Computed values

formula & symmetry & case & theory & remark & formation energy from the elements [eV per atom] \\
\hline
hexagonal Hf$_3$Ti$_3$CoSb$_2$ & P-62m & - & r2SCAN & - & -0.45 \\
NbWS2Se2 & Pm & - & r2SCAN & doubtful: it includes the strain energy of another functional's geometry & -0.92 \\
cubic TaCo$_4$Au & F-43m & - & r2SCAN & doubtful & -0.06 \\
V2Ti2O7 & Fd-3m & - & BLYP & doubtful: it includes the strain energy of another functional's geometry & -2.66 \\
monoclinic InB$_5$N$_3$P$_3$ & Cm & - & HSE06 & doubtful: it includes the strain energy of another functional's geometry & -0.32 \\
rhombohedral ScCo$_2$TaO$_6$ & R3 & - & r2SCAN & - & -2.43 \\
Co2PtAl4 & Imm2 & - & vdW-DF-cx & doubtful: it includes the strain energy of another functional's geometry & -0.40 \\
triclinic Li$_2$HgSiSe$_3$Te & P1 & P1 atomic arrangement with 50% mixed pairs & MACE-MPA-0 (machine-learned potential) & - & -0.65 \\